Calculated properties

* amorphous In-Zn oxide (In:Zn = 1:2), O atom (bonded to 4 Zn at 1.95 to 2.06 Å), defect-free, quenched sample 4: HSE06 on r2SCAN geometries (remark: such values missed their lab check; a learned potential made the glass) nuclear quadrupole coupling constant C_Q of ¹⁷O 2.16 MHz
* tetragonal (P4mm) KNbO₃(001) sandwiched between SrO-terminated SrMoO₃(001) electrodes under short-circuit conditions, 17 cation planes thick, ending in NbO2, cubic perovskite SrMoO3 strained to fit the film, started as one domain, polarity named as it started: r2SCAN+rVV10 (remark: the same calculation in HSE06 missed its lab check; the film split into two opposed domains, so its polarization and field are only means; sensitive to the k-mesh; carriers spilled into the film in r2SCAN+rVV10, so barriers and fields reflect a pinned band edge, not the interface; rough, as the potential in the film isn't linear) electron injection barrier at the electrode from which the polarization points away -0.38 eV, electron barrier height for polarization directed toward the interface -0.38 eV, p-type Schottky barrier with polarisation pointing away from the interface 2.33 eV, φBp at the interface where P points from the film into the electrode 2.33 eV
* reaction Rh(MeCp)(chd)* → Rh(cyclo[C(CH2)CHCHCHCH])(chd)* + H* on Rh(211) precovered with 7.3 CO per nm², 1.78 nm² cell, chd: 1,3-cyclohexadiene: r2SCAN+rVV10//rev-vdW-DF2 (remark: the same calculation in rev-vdW-DF2 missed its lab check on clean surfaces' barriers; the barrier may be too high, as the path starts above the reactants' lowest state; the slab's lower magnetic state isn't used) energy barrier for the surface reaction from the adsorbed initial state 0.32 eV, transition-state energy relative to the gas-phase reactant -2.58 eV, transition-state destabilisation relative to the clean surface, both energies referenced to the gas (positive = less stable) 0.69 eV
* WSi₂ (space group No. 139), carbon trapped by the tungsten vacancy, 5-fold Si-coordinated C, relative to the defect-free host, chemical potentials of diamond and pure W: r2SCAN+rVV10 on rescaled r2SCAN geometries (remark: not checked against measurements; vacancy energies converge slowly with the cell's size in this crystal) heat of solution without zero-point correction 6.09 eV
* amorphous GaZnO_x (Ga/Zn = 1/5), O atom (bonded to 4 Zn; 3.21 Å from the defect) at an O vacancy holding one H (charge -1; as H on metal; the missing O was bonded to 2 Ga and 1 Zn; nearest metals Ga at 1.6 Å, Zn at 2.0 Å, Ga at 2.9 Å, Zn at 3.0 Å and Zn at 3.3 Å): r²SCAN (remark: such values missed their lab check; a learned potential made the glass; metals trap two of the electrons, and in HSE06 such forms are almost never as stable as charge +1) nuclear quadrupole coupling constant C_Q of ¹⁷O -2.39 MHz, quadrupolar asymmetry 0.51
* cubic Y₂O₃, V(Y) defect, 6-coordinate Y site, mean Y–O bond length 2.28 Å, spin-only moments 0 μB (charge -1) and 1 μB (charge -2), charge -2 in a higher-lying local minimum: HSE06 (remark: one charge is never the lowest (negative U); a lower electronic state was found; one vibration describes it poorly; from an extrapolated curve; such values missed their lab check) Huang-Rhys parameter for charge state -2, from the relaxed geometry of charge state -1 110
* m-phase HfO₂ (P21/c) containing strontium at 6.25% and tungsten at 6.25% of all cations, σ = 0, single SQS configuration, Hf₂₈Sr₂W₂O₆₄: r2SCAN+rVV10 Born effective charge Z* of Sr (average) 2.64 e, Born effective charge Z* of Hf (average) 5.18 e, Born effective charge Z* of W (average) 6.76 e, Born effective charge Z* of O (average) -2.56 e
* bare tetragonal SrTiO3(001), TiO2-ended, ordered monolayer of the carboxylic acid C5H10O2 (R-COOH → RCOO* + H*, R = butyl, H* on a surface anion): r2SCAN+rVV10 on rev-vdW-DF2 geometries (remark: this kind of calculation missed its lab check) most favorable packing density by energy per molecule (3.3 or 4.95) 3.30 molecules/nm²
* gas-phase dissociative electron attachment e⁻ + Si(iBu)F3 → Si(iBu)F2⁻ + F: CCSD(T)//ωB97X-D3(BJ) (remark: not checked against measurements) thermodynamic threshold (T = 0 K) 5.40 eV
* C_Si near the 4H-SiC(11̄00)/SiO₂ interface, 2.7 Å from interface 1 in a-SiO₂, coordinated by 4 O: HSE06 (remark: one site in one model) net spin magnetic moment in charge state 0 0.00 μB, distance from the C atom to its nearest bonded neighbor, O, in the 0 charge state 1.389 angstrom, net atomic charge on the C atom from IAO population analysis, charge state 0 0.81 e
* P replacing Sc at the coincidence-site interface joining the (111) face of Al₃Sc to the N-terminated (0001̄) face of wurtzite AlN, areal solute density 1/1.16 nm⁻², commensurate 4:13 surface cells, θ = 13.9°, ε(AlN) = 3.2%, 3.2%: RPBE (remark: the same calculation in r2SCAN missed its lab check; an idealized interface, with no sites tried inside the AlN; the conductor would break within itself first; the fracture surfaces are metastable) Rice-Wang strengthening energy per solute atom (positive = strengthening, negative = embrittling), solute remaining on the Al₃Sc surface -0.90 eV
* sapphire (Al₂O₃), Y(Al)-Zn(Al) associate, charge +1, spin 1, about C1 symmetry, nucleus: O with 3 Al at 1.89 to 2.11 Å, with the most spin: HSE06 ¹⁷O A-tensor eigenvalue of smallest magnitude 32.4 MHz, ¹⁷O A-tensor eigenvalue of intermediate magnitude 32.8 MHz, largest-magnitude principal value of the ¹⁷O hyperfine tensor -140 MHz, core spin-polarisation contribution to A_iso(¹⁷O) 48.6 MHz
* NbC (space group No. 225), potassium diffusing by the vacancy mechanism, substituting for Nb, as a complex with a vacant Nb site: r²SCAN (remark: not checked against measurements; may not be converged with the cell's size; the host rearranges differently round the pair and the lone vacancy) Eb(solute–vacancy), with Eb > 0 for attraction 0.36 eV
* TiSi (space group No. 62), Cu in solid solution, element-rich limits at μi = μi(pure element) or where a vacancy formation energy reaches zero, other compounds neglected: PBEsol on r2SCAN geometries (remark: not checked against measurements) equilibrium Ea for interstitial diffusion from the ground-state site, Ti-rich 4.98 eV, equilibrium Ea for interstitial diffusion from the ground-state site, Si-rich 3.44 eV
* WC (space group No. 187), random distribution of Mo on the W sublattice, W-site fraction 24%, overall site fraction 11.8/100, no phonons, direction-averaged: LDA + Kubo-Greenwood on PBEsol geometries (remark: the extrapolation to zero broadening is over 20% unsure; unreliable and perhaps mostly an artifact, as the method gives even the perfect crystal a sizable resistivity; spin-orbit coupling, which is left out, could raise it; functionals differ widely on it) residual resistivity ρ0 2.9 μΩ·cm, ratio of residual resistivity ρ0 to defect content 0.25 μΩ cm per % of sites
* single Pt atom adsorbed at the B step edge (triangular microfacet) of Ru(0001): transition-state theory on PBEsol (remark: the same calculation in r2SCAN+rVV10 missed its lab check on barriers; the prefactor is assumed, and may be tenfold off) step-edge exchange rate per path for adatom descent at 25 °C 0.00092 s⁻¹, step-edge exchange rate per path for adatom descent at 100 °C 1.1 s⁻¹, step-edge exchange rate per path for adatom descent at 250 °C 3600 s⁻¹, step-edge exchange rate per path for adatom descent at 400 °C 320000 s⁻¹
* zincblende GaP, Ga(P) defect, charge +1, spin 3/2, about Td symmetry, nucleus: P with 4 Ga at 2.36 Å, 6.68 Å from the atom with the most spin, mean of 12 alike: DD-PBE0 on HSE06 geometries (remark: the ground state is unsure; the isotropic part lacks core polarization) isotropic hfcc a(³¹P) -0.39 MHz, ³¹P dipolar HFC A_dip (A∥ = A_iso + 2A_dip) 0.48 MHz
* hydroxylated m-HfO₂(001) (7.6 bridging OH nm⁻²), reaction O-H* + O-SiH3* → (O)2SiH2* + H2 (later ligand exchange; following O-H* + SiH3(NiPr2) → O-SiH3* + HNiPr2; the grafted Si is bonded to one O of the surface), slab area 1.06 nm² per cell: rev-vdW-DF2//r2SCAN+rVV10 (remark: not checked against measurements) energy of reaction to the separated products at the best site found -0.63 eV
* monoclinic ZrO₂ (space group No. 14), Rh(Zr) defect, charge +2, spin 3/2, about C1 symmetry, nucleus: O with 4 Zr at 2.16 to 2.32 Å, 4.81 Å from the atom with the most spin: HSE06 (remark: a lower, rearranged state exists) site-projected net spin of p character (PAW sphere) 0.021 electrons
* α-quartz GeO₂ (space group No. 152), P(Ge)-Y(Ge) associate, charge state 0, C1 symmetry: r²SCAN mean P–O distance (defect P to 2 O neighbours) 1.517 angstrom, net integrated spin magnetization 0 μB
* splitting of adsorbed cyclo[CH(SiH₂)CHCHCHCH] into surface-bound cyclopentadienyl and SiH₂ on the silicon-terminated (210) face of HfSi (lattice constants b < c < a): optB88-vdW//rev-vdW-DF2 (remark: the same calculation in rev-vdW-DF2 missed its lab check) energy barrier for the surface reaction from the adsorbed initial state 0.25 eV
* product complex (PC) for the ligand exchange Si(CH₃)(OCH₃)₃(g) + Al(CH₃)₃(g) → Si(CH₃)₂(OCH₃)₂(g) + Al(CH₃O)(CH₃)₂(g), spin-zero state: ωB97X-D3(BJ) entropy with respect to the infinitely separated reactants (298 K, 1 bar) -194.4 J/(mol K), additional inter-reactant O–Al bond distance 1.95 angstrom, Mayer bond order of the additional O–Al bond between the two reactants 0.46, sum of Hirshfeld charges on the atoms of the first reactant 0.05 e
* amorphous Si₃N₄ surface terminated with 4.3 NH₂ and 4.3 NH per nm², etch step (*N)2(*NH)SiF + HF(g) + HF(g) → (*N)(*NH)SiF2 + *NH + HF(g) (HF breaking the Si-N back bond (to *N), with a second HF as the proton's relay), cleavage of the 1.78 Å bond of the Si initially coordinated by F at 1.61 Å and N at 1.70, 1.78 and 1.82 Å, cell area 1.16 nm²: RPBE//r2SCAN+rVV10 (remark: not checked against measurements; a proton is already shared or passed in the adsorbed state; one patch of a glass that a learned potential made; one site of one small amorphous model; the surface is metastable, as it has a lower form) total binding energy of the two coadsorbed reactants relative to the free molecules and surface (negative if bound) -1.05 eV
* adsorbed SiCl₃CH₃ splitting into adsorbed CH₃ and SiCl₃ on tetragonal MoSi₂(110) with Mo/Si termination: harmonic transition-state theory on optB88-vdW//rev-vdW-DF2 (remark: the same calculation in rev-vdW-DF2 missed its lab check on barriers; DFT didn't follow the whole path) log10(kf/s⁻¹) at 200 °C -3.8, log10(kf/s⁻¹) at 300 °C -0.9, log10(kf/s⁻¹) at 400 °C 1.2, lg(k_rev/s⁻¹) at 300 °C, site-normalised, unit coverages 4.1, base-10 logarithm of the reactive sticking coefficient at 300 °C -2.9
* α-quartz SiO₂ (space group No. 154), S(O)-V(Si) associate, charge -1, spin 1/2, about C1 symmetry, nucleus: Si with 4 O at 1.62 to 1.83 Å and 1 S at 2.26 Å, 2.26 Å from the atom with the most spin: PBEsol on HSE06 geometries (remark: this charge is never the stable one) site spin magnetisation (Voronoi-cell integration) 0.017 electrons
* initially bare GaN(10-10), after replacing 2 N by 3 O at 2.0 places per nm², 0.99 nm^2 surface supercell: RPBE//r2SCAN+rVV10 surface-modification-induced change in vacuum level relative to the electrostatic potential at the slab center 0.93 eV
* ordered Mg₀.₇₅Cd₀.₂₅Te (space group No. 215), Cr(Cd) defect, ordered compound, μi set to the pure elements: rev-vdW-DF2 with HSE06 band edges (remark: not checked against measurements) formation energy with the Fermi level at midgap 1.65 eV, most stable charge state with the Fermi level at midgap 0.00 e
* bare Co(0001) facet, reaction Ti(NMe2)3* → Ti(NMe2)2* + NMe2* (further dissociation; following Ti(NMe2)4 → Ti(NMe2)3* + NMe2*; the grafted Ti is bonded to three Co of the surface), periodic surface cell, 0.84 nm²: rev-vdW-DF2//r2SCAN+rVV10 (remark: not checked against measurements) reaction energy 1.04 eV, reaction energy for forming the product at the most favorable site found 0.66 eV
* reconstructed C54 TiSi₂(001) slab with 5.1 Br per nm² adsorbed, 1.57 nm^2 surface supercell: r2SCAN+rVV10 (remark: a rebuilt layer, which a real surface needn't reach) electron work function 5.67 eV, Φ(modified) − Φ(unmodified) 1.17 eV
* amorphous In-Zn oxide (In:Zn = 5:1), In atom (bonded to 5 O at 2.08 to 2.16 Å), defect-free, quenched sample 3: HSE06 on r2SCAN geometries (remark: such values missed their lab check, which had only other elements; a learned potential made the glass) ¹¹⁵In quadrupole coupling C_Q (eQV_zz/h) -255 MHz
* the intermediate in the aqueous cleavage of the Si-O bond of Si(OH)3-OH by water (helped by ethylenediamine), 3 further explicit waters, etchant at 1 mol/L, associative path; at this point: adduct: ωB97M-V/SMD//B3LYP-D4 Wiberg bond index of the Si–O bond to the leaving group 0.68, IAO atomic charge at the Si centre 1.85 e, IAO-derived partial atomic charge on the O being displaced -0.92 e
* amorphous In-Ga-Zn oxide (In:Ga:Zn = 10:1:1), O atom (bonded to 2 In and 1 Ga; 3.15 Å from the defect) at interstitial H (charge -1; as a hydroxyl; nearest metals In at 2.4 Å, In at 2.7 Å, In at 2.8 Å, Ga at 2.9 Å and In at 3.4 Å): HSE06 on r2SCAN geometries (remark: such values missed their lab check; a learned potential made the glass; the structure isn't a minimum in HSE06; it may ionize in a larger cell; metals trap two of the electrons, and in HSE06 such forms are almost never as stable as charge +1; includes a lasting rearrangement of the glass) nuclear quadrupole coupling constant C_Q of ¹⁷O 5.65 MHz